Calculated properties

crystal	case	functional	remark	result
glassy InGaZnO4	O atom (bonded to 1 Ga and 2 Zn; 3.42 Å from the defect) at interstitial H (charge -1; as a hydroxyl; nearest metals Ga at 2.2 Å, Zn at 2.4 Å, Ga at 2.4 Å, In at 2.9 Å and Ga at 3.0 Å)	LAK on r²SCAN geometries	such values missed their lab check; a learned potential made the glass; metals trap two of the electrons, and in HSE06 such forms are almost never as stable as charge +1; includes a lasting rearrangement of the glass	¹⁷O NMR quadrupolar coupling parameter C_Q 5.04 MHz
amorphous In-Ga-Zn oxide (In:Ga:Zn = 5:1:6)	O atom (bonded to 1 In and 3 Zn; 3.95 Å from the defect) at interstitial H (charge -1; as a hydroxyl; nearest metals Zn at 2.4 Å, Zn at 2.5 Å, Zn at 2.5 Å, Ga at 2.7 Å and In at 2.8 Å)	LAK on r²SCAN geometries	such values missed their lab check; a learned potential made the glass; it may ionize in a larger cell; metals trap two of the electrons, and in HSE06 such forms are almost never as stable as charge +1; includes a lasting rearrangement of the glass; the sign means little, as η is near 1	¹⁷O NMR quadrupolar coupling parameter C_Q -2.86 MHz
amorphous In2O3	O atom (bonded to 3 In; to 4 In without the defect; 3.65 Å from the defect) at an O vacancy (charge 0; the missing O was bonded to 3 In; nearest metals In at 1.5 Å, In at 2.0 Å, In at 2.3 Å, In at 3.4 Å and In at 3.6 Å)	r2SCAN	such values missed their lab check; a learned potential made the glass; it may ionize in a larger cell	¹⁷O NMR quadrupolar coupling parameter C_Q 3.85 MHz; asymmetry parameter η of the electric field gradient tensor 0.38
amorphous In-Ga-Zn oxide (In:Ga:Zn = 2:1:1)	O atom (bonded to 3 In and 1 Ga; 2.88 Å from the defect) at an O vacancy (charge 0; the missing O was bonded to 3 In and 1 Zn; nearest metals In at 1.8 Å, In at 2.0 Å, Zn at 2.1 Å, In at 2.6 Å and Ga at 3.3 Å)	HSE06 on r²SCAN geometries	such values missed their lab check; a learned potential made the glass	¹⁷O NMR quadrupolar coupling parameter C_Q 3.78 MHz
amorphous In-Ga-Zn-O (In:Ga:Zn = 4:1:1)	O atom (bonded to 3 In and 1 Ga at 2.05 to 2.30 Å), pristine structure from quench run 4	r2SCAN	such values missed their lab check; a learned potential made the glass	¹⁷O NMR quadrupolar coupling parameter C_Q 2.35 MHz; asymmetry parameter η of the electric field gradient tensor 0.70
amorphous In-Ga-Zn-O (In:Ga:Zn = 1:3:2)	O atom (bonded to 1 In and 2 Ga; 2.96 Å from the defect) at an O vacancy holding two H (charge +2; as one H on metal and a hydroxyl; the missing O was bonded to 1 In, 1 Ga and 2 Zn; nearest metals Ga at 1.7 Å, Zn at 2.1 Å, Zn at 2.3 Å, In at 2.8 Å and Ga at 3.5 Å)	HSE06 on r²SCAN geometries	such values missed their lab check; a learned potential made the glass	¹⁷O NMR quadrupolar coupling parameter C_Q 5.53 MHz